DFT results

Compound  System  Theory  Remark  Binding energy relative to interstitial H 6.0 Å into amorphous InGaZnO4, bound positive, Fermi level at the amorphous InGaZnO4 valence band edge [eV]  Binding energy of H relative to interstitial H at 6.0 Å into the amorphous InGaZnO4, positive for bound, EF at the a-InGaZnO4 CBM [eV]
O vacancy with added H near the amorphous SiO2/amorphous InGaZnO4 interface  a-InGaZnO4 side of interface 1, d = 6.4 Å  r2SCAN  one site in one model; a nearby site is lower; a lower state of another sort isn't counted; a lower structure may be missing; the passivant doesn't stay bonded at the defect; includes a wider rearrangement of the stack; an unsure charge correction; not checked against measurements  0.74  0.74